Calculated properties

Task: estimate the EAM (force field) result for TiNi<sub>2</sub>Ag intermetallic (Fm-3m) (remark: doubtful: the cell is unstable against strain in DFT).
Answer: K<sub>0</sub> 123 GPa